formula & system & theory & remark & C_Q(¹⁷O) [MHz] & η$_Q$ \\
\hline
amorphous InGaZnO4 of low density (5.53 g/cm³) & O atom (bonded to 1 In, 2 Ga and 1 Zn; 3.08 Å from the defect) at interstitial H (charge -1; as H on metal; nearest metals Zn at 1.8 Å, In at 1.9 Å, Ga at 2.6 Å, Zn at 2.7 Å and Ga at 3.4 Å) & r2SCAN meta-GGA & such values missed their lab check; a learned potential made the glass; usually not the lowest form at this charge & 2.30 & 0.10 \\